With PBEsol, we obtain for CaZrSiGeO7 (P1) (remark: doubtful: the cell and its end members may not have kept one structure) a mixing energy relative to CaZrSi₂O₇ and CaZrGe₂O₇ in the C2 structure of 0.889 meV per atom.